With Boltzmann equation in PET-MAD, on a structure that the potential relaxed and DFT didn't, we obtain for Al2O3 (C2/m) (temperature: 300, grain: 20) a mean phonon thermal conductivity κ_ph at 300 K and 20 nm grain size from the Boltzmann transport equation with a machine-learned interatomic potential of 12.74 W/m·K.
With r²SCAN, we obtain for GeSe4Zn2 (I-42m, no. 121) a maximum thickness-extensional electromechanical coupling k_t² of 0.051 %, a highest longitudinal piezoelectric charge constant of 1.0 pC/N, an e_33,max of 0.06 C/m², a highest e31,f of a substrate-clamped film of 0.10 C/m², a largest g_33 over all crystal orientations of 12.3 mV m/N and a (e31,f²/ε)_max of 0.1 GPa.
With r²SCAN, we obtain for the (101) surface of L10 PdAu (P4/mmm) an E_surf of 1.23 J/m^2.
With HSE, we obtain for the sodium strontium gallium phosphide Na3Sr3GaP4 (P63mc, no. 186) a theoretical bandgap energy of 1.41 eV.